We ran rev-vdW-DF2 on the reaction C2H5* → CH3CH* + H* on Ru(0001) (remark: this method missed its lab check) and found that its activation barrier relative to the adsorbed reactant is 0.23 eV.